First-principles data

Ca2 P3 Pt7 Ti1 (I4̄m2, no. 119) | r²SCAN | incompressibility: 166 GPa
O14 P5 Sb1 (Pnma, no. 62) | r²SCAN | P–O nearest-neighbor distance: 1.45 angstrom | Sb–O nearest-neighbor distance: 2.19 angstrom
Bi1 In14 Mg1 (Amm2, no. 38) | r²SCAN | modulus of the bismuth nuclear quadrupole coupling e²Qq/h: 283 MHz | highest Bi NQR frequency: 47.2 MHz
Ni3PtSe8 (R-3m) | r²SCAN+rVV10 | V_zz at the Ni nucleus: 1.31 ×10²¹ V/m² | quadrupole asymmetry parameter for nickel: 0.49 | modulus of the nickel nuclear quadrupole coupling e²Qq/h: 5.14 MHz | highest Ni NQR frequency: 2.67 MHz
Au2 F1 (C2, no. 5) | r²SCAN | ρλ product along the least favorable axis: 38.5 ×10⁻¹⁶ Ω m²
ordered Ba₀.₂₅Ca₀.₇₅ (Pm3̄m, no. 221) | r²SCAN | mean Bader charge on barium atoms: 0.63 e | mean Bader charge on calcium atoms: -0.21 e
Cr2 O15 P5 (P2/c, no. 13) | r²SCAN+U | effective mass of holes at an angle of 28° to [101]: 9.2 mₑ | effective mass of holes in the b direction: 19 mₑ
Au3 Ca2 Pt1 Sn4 (P4̄m2, no. 115) | r²SCAN | 450 nm reflectance: 46 % | 550 nm reflectance: 50 % | 633 nm reflectance: 54 % | 650 nm reflectance: 56 %